crystal & case & theory & remark & adsorption energy for molecular (undissociated) adsorption, negative if favorable [eV] \\
\hline
amorphous SiO$_{2}$ with 4.1 OH/nm² & Si3H8 adsorbed, cell footprint 1.45 nm² & optB88-vdW//r2SCAN+rVV10 & not checked against measurements; one patch of a glass that a learned potential made; the slab has a lower form & -0.90 \\